{"compound": "cubic VKN₂", "space_group": "Fd-3m", "method": "PET-OMat-S+D3(BJ) (machine-learned potential)", "formation energy per atom [eV/atom]": -0.79}
{"compound": "monoclinic Mg₅CaSe₆", "space_group": "C2/m", "method": "WC", "remark": "doubtful: it includes the strain energy of another functional's geometry", "formation energy per atom [eV/atom]": -1.40}
{"compound": "TiSn2VSe3S5", "space_group": "Pm", "method": "rev-vdW-DF2", "formation energy per atom [eV/atom]": -0.71}
{"compound": "orthorhombic In₄Al₂N₃As₃", "space_group": "Amm2", "method": "LAK", "remark": "doubtful: it includes the strain energy of another functional's geometry", "formation energy per atom [eV/atom]": 0.05}
{"compound": "tetragonal InPd₂La₂", "space_group": "P4/mbm", "method": "OFR2", "remark": "doubtful: it includes the strain energy of another functional's geometry", "formation energy per atom [eV/atom]": -0.86}
{"compound": "SrGa2AsPO7", "space_group": "R3", "method": "SevenNet-0+D3(BJ) (machine-learned potential)", "formation energy per atom [eV/atom]": -1.98}
{"compound": "tetragonal YCaSe₂", "space_group": "P4/mmm", "method": "SevenNet-l3i5 (machine-learned potential)", "formation energy per atom [eV/atom]": -1.86}
{"compound": "orthorhombic MnScGe", "space_group": "Pnma", "method": "r2SCAN+rVV10", "remark": "not the ground state; doubtful: it includes the strain energy of another functional's geometry", "formation energy per atom [eV/atom]": -0.71}
{"compound": "orthorhombic InCdZn₆Ca₈", "space_group": "Cmmm", "method": "vdW-DF2", "remark": "doubtful: it includes the strain energy of another functional's geometry", "formation energy per atom [eV/atom]": -0.41}
{"compound": "orthorhombic CuLuO₃", "space_group": "Pbcm", "method": "MACE-MPA-0 (machine-learned potential)", "formation energy per atom [eV/atom]": -2.25}
{"compound": "Ni2In-type dicobalt germanide", "method": "DFT-PBEsol", "remark": "doubtful", "formation energy per atom [eV/atom]": -0.12}
{"compound": "MgAl2HfO6", "space_group": "R3", "method": "DFT-r2SCAN", "formation energy per atom [eV/atom]": -3.41}
{"compound": "SnTaVS6", "space_group": "P-31m", "method": "DFT (LDA)", "remark": "not the ground state; doubtful: it includes the strain energy of another functional's geometry", "formation energy per atom [eV/atom]": -0.80}
{"compound": "orthorhombic Co₇Mo", "space_group": "Pmmm", "method": "SevenNet-0 (machine-learned potential)", "formation energy per atom [eV/atom]": 0.00}
{"compound": "tetragonal YMg₄Eu₃", "space_group": "P4/mmm", "method": "DFT-HSE06", "formation energy per atom [eV/atom]": -0.09}
{"compound": "rhombohedral Al₅Ga₂P₇", "space_group": "R3m", "method": "SevenNet-l3i5+D3(BJ) (machine-learned potential)", "formation energy per atom [eV/atom]": -0.54}
{"compound": "rhombohedral Zn₂Pb₃SeTe₄", "space_group": "R3m", "method": "DFT-HSE06", "remark": "doubtful: it includes the strain energy of another functional's geometry", "formation energy per atom [eV/atom]": -0.38}
{"compound": "tetragonal europium diselenide (EuSe₂)", "space_group": "I4/mmm", "method": "MACE-MPA-0 (machine-learned potential)", "formation energy per atom [eV/atom]": -1.37}
{"compound": "Zr6FeSb2", "space_group": "P-62m", "method": "r2SCAN-L", "formation energy per atom [eV/atom]": -0.52}
{"compound": "tetragonal Ni₃PtGe₂", "space_group": "P4mm", "method": "PET-OMat-S (machine-learned potential)", "formation energy per atom [eV/atom]": -0.32}
{"compound": "hexagonal ordered Hf₃Ga₀.₅Al₀.₅", "space_group": "P-6m2", "method": "DFT-r2SCAN", "formation energy per atom [eV/atom]": -0.24}
{"compound": "Sr2RhCdN", "space_group": "P4/mmm", "method": "DFT-PBEsol", "formation energy per atom [eV/atom]": -0.51}
{"compound": "rhombohedral Ni₂PtSi₄", "space_group": "R-3m", "method": "DFT (LDA)", "formation energy per atom [eV/atom]": -0.56}
{"compound": "rhombohedral Al₃Ga₄As₃Sb₄", "space_group": "R3m", "method": "DFT-PBEsol", "formation energy per atom [eV/atom]": -0.18}